First-principles data

[DD-RSH-CAM] monoclinic BiSbTe3 [P2/m], Mn_{i}, an ordered alloy (remark: this charge state isn't settled): distance from the Mn atom to its nearest neighbour, Te (charge +2) = 2.91 Å